r2SCAN run on SrPdPtIn5 [Imm2] finished: absolute value of the nuclear quadrupole coupling constant of palladium = 26.1 MHz, highest NQR transition frequency for Pd = 7.50 MHz